Simulation summary

| Crystal | Space group | Theory | Remark | Enthalpy of mixing ΔH_mix from the R-3 end members K3TiCl6 and Rb3TiCl6 [meV per atom] |
|---|---|---|---|---|
| rhombohedral RbK2TiCl6 | R-3, #148 | r2SCAN+D3(BJ)-ATM | doubtful: it includes the strain energy of another functional's geometry | 11.09 |